compound	space group	system	theory	remark	result	lab value
trigonal RbLu3O4F2	P-3m1, No. 164	-	r2SCAN meta-GGA	-	mean atomic volume 14.8 Å^3/atom	-
orthorhombic aluminum oxyhydroxide (AlO(OH))	Pmn21, No. 31	-	r²SCAN+U	-	E_form -2.55 eV/atom	Al2O3(H2O) (α): formation enthalpy = -479 kcal/mol (298 K)
Ta2Si	I4/mcm	-	r2SCAN meta-GGA	-	E_form -0.61 eV/atom	formation enthalpy = -125.6 kJ/mol, or -0.4339 eV/atom (298 K)
tetragonal SrPtGeSb2	I4mm, No. 107	-	r²SCANh	-	theoretical electronic band gap 0.00 eV	-
tetragonal HfTiNi2Ir4	I4/mmm, No. 139	-	r2SCAN meta-GGA	-	magnetic moment per atom 0.00 μB/atom	-
orthorhombic ScRh2Sn2	Pmmn, No. 59	-	r2SCAN meta-GGA	-	mean atomic volume 19.1 Å^3/atom	-
trigonal RbBi2BrF6	P-3m1, No. 164	-	r2SCAN meta-GGA	-	electronic part of the relative permittivity at the r²SCAN level 3.38	-
orthorhombic RbMnF5	Immm, No. 71	-	r²SCAN+U	-	density ρ 3.66 g/cc; formation energy with respect to competing phases 78 meV/atom	-
tetragonal cesium chromium trichloride (CsCrCl3)	I4/mcm, No. 140	-	r2SCAN meta-GGA	-	max. atomic moment 3.52 μB; magnetisation μ_0M 0.36 T; spin polarization ratio at the Fermi energy (absolute value) 100 %; energy advantage of parallel spin alignment over the best alternative arrangement 11.3 meV per magnetic atom	CsCrCl3 (phase not stated): ordered moment = 3.2 μB (for Cr, neutron diffraction)
tetragonal Mn2VO4	P41, No. 76	-	r²SCAN+U	-	magnetic moment per atom 0.00 μB/atom	-
NbO2I	Pnma	-	r²SCAN+rVV10	-	magnetic moment per atom 0.00 μB/atom	-
orthorhombic Ho4OsZn3	Cmmm, No. 65	-	r2SCAN meta-GGA	4f moments left out	magnetic moment per atom 0.00 μB/atom	-
cubic Mg3CrS4	Pm-3m, No. 221	-	GGA-PBE	-	density ρ 3.01 g/cc; formation energy with respect to competing phases 49 meV/atom; atomisation energy per atom 3.79 eV/atom; total DOS at the Fermi energy 0.10 per eV per atom	-
trigonal LiSmS2	P-3m1, No. 164	-	vdW-DF-cx	-	mean atomic volume 21.3 Å^3/atom	-
trigonal Hg3MnS2F6	P-3m1, No. 164	-	r²SCAN+rVV10	-	E_form -1.68 eV/atom	-
tetragonal HfMnRh2	P4/mmm, No. 123	-	r2SCAN meta-GGA	-	magnetic moment per atom 0.00 μB/atom	-
rhombohedral NiMnS2	R-3m, No. 166	-	r2SCAN meta-GGA	-	density ρ 4.96 g/cc; atomisation energy per atom 4.03 eV/atom	-
orthorhombic Y3Ga4	Cmcm, No. 63	-	GGA-PBE	-	density ρ 5.75 g/cc; formation energy with respect to competing phases 55 meV/atom; atomisation energy per atom 3.92 eV/atom; total DOS at the Fermi energy 0.64 per eV per atom	-
Ti2CO	R-3m	-	GGA-PBE	-	density ρ 5.08 g/cc; formation energy with respect to competing phases -81 meV/atom; atomisation energy per atom 7.15 eV/atom; total DOS at the Fermi energy 0.43 per eV per atom	-
monoclinic TlScZrS4	C2/c, No. 15	-	r²SCAN+rVV10	-	E_form -1.66 eV/atom	-
monoclinic Na2LiAlF6	P21/c, No. 14	-	G0W0@r²SCAN, before the exciton	-	theoretical fundamental gap from G0W0 without electron–hole interaction 13.33 eV	-
NaCo2S2	P-3m1	-	r2SCAN meta-GGA	-	density ρ 4.06 g/cc; atomisation energy per atom 3.92 eV/atom; total DOS at the Fermi energy 0.135 per eV per atom	-
hexagonal sodium manganese trichloride (NaMnCl3)	P6322, No. 182	-	r²SCAN+U	-	largest altermagnetic splitting between spin-up and spin-down bands 0.23 eV; average altermagnetic spin splitting 0.033 eV; energy of the lowest non-altermagnetic order relative to the lowest altermagnetic order 6.4 meV per magnetic atom	-
tetragonal Li2InGaTe4	I-4, No. 82	-	r²SCAN+rVV10	-	magnetic moment per atom 0.00 μB/atom	-
B2 nitinol	Pm-3m, No. 221	-	r2SCAN meta-GGA	-	bulk modulus 175 GPa	bulk modulus = 140 GPa (B2)
V4CN3	Pm-3m	no spin	r2SCAN meta-GGA	-	mean atomic volume 8.7 Å^3/atom	-
tetragonal Cs3YF6	I4/mmm, No. 139	-	HSE06 hybrid DFT	-	theoretical electronic band gap 7.22 eV	-
rutile nickel fluoride	-	-	r2SCAN meta-GGA	-	energy of the lowest non-altermagnetic order relative to the lowest altermagnetic order 6.2 meV per magnetic atom; average altermagnetic spin splitting 0.029 eV; largest altermagnetic splitting between spin-up and spin-down bands 0.30 eV	-
rhombohedral YMg3As3	R3m, No. 160	-	r²SCAN+rVV10	-	magnetic moment per atom 0.00 μB/atom	-
hexagonal CsZnSb	P63/mmc, No. 194	start: HSE06	GW (G0W0@HSE06)	-	theoretical electronic band gap 1.38 eV	-
TlCrCl3	Cc	-	r²SCAN+U	-	theoretical direct gap E_g^dir 1.02 eV	-
cubic In2HfCl6	Fm-3m, No. 225	-	HSE06 hybrid DFT	-	theoretical electronic band gap 4.11 eV	-